DFT results

| Crystal | Space group | experiment | Theory | Calculated lowest direct bandgap [eV] |
|---|---|---|---|---|
| InGa3Sb4 | Pmm2 | Ga0.75In0.25Sb (alloy, F-43m): band gap 0.5 eV (polycrystal, 300 K, electrical and optical) | TASK | 0.478 |